Formula; Space group; Case; Functional; Remark; Distance between the Ca-F neighbours that the load stretches most (at 27.5% tensile strain) [Å]; Distance between the Ca-F neighbours that the load stretches most (at 30% tensile strain) [Å]; Distance between the Ca-F neighbours that the load stretches most (at 32.5% tensile strain) [Å]
CaF₂; Fm3̄m; CaF2-type, under uniaxial tensile stress along [110]; DFT (r2SCAN); past the first instability in r2SCAN; 2.786; 2.831; 2.878